First-principles data

[transition-state theory on r2SCAN+rVV10] amorphous SiO2 with 4.1 OH per nm², reaction [C6H4N3]* + Hf(NMe2)4 → NMe2* + [C6H4N3]Hf(NMe2)3 (Hf(NMe2)4 = tetrakis(dimethylamido)hafnium) at a full inhibitor layer of benzotriazole (bound by benzotriazole + OH* → C6H4N3* + H2O; 2.1 per nm²), 1.45 nm² cell, gas at 10 Pa (remark: not checked against measurements; an unconfirmed saddle; one patch of a glass that a learned potential made; the slab has a lower form; with estimated vibrations): base-10 logarithm of the per-site net rate in s⁻¹ at 150 °C, assuming no competing reactions = -4.9, base-10 logarithm of the per-site net rate in s⁻¹ at 250 °C, assuming no competing reactions = -4.9, base-10 logarithm of the per-site net rate in s⁻¹ at 350 °C, assuming no competing reactions = -4.9